DFT results

compound	space group	theory	remark	E_f [eV atom⁻¹]
monoclinic As4SeS3Br4	#8	SCAN	doubtful: it includes the strain energy of another functional's geometry	-0.38
orthorhombic Sc5InN6	#47	PET-OMAD-S (machine-learned potential)	-	-1.70
Hf3VC4	Pm-3m	DFT-LDA	-	-0.76
monoclinic Y2Au2SO3	#6	DFT-LDA	doubtful: it includes the strain energy of another functional's geometry	-2.13
monoclinic In2SnSe4	#12	optB88-vdW	-	-0.48
trigonal NbW3MoC5	#156	r2SCAN meta-GGA	-	-0.23
Au2HgGeTe4	I-42m	r2SCAN+SOC	-	-0.07
rhombohedral BaZnS2	#166	DFT (PBEsol)	-	-1.24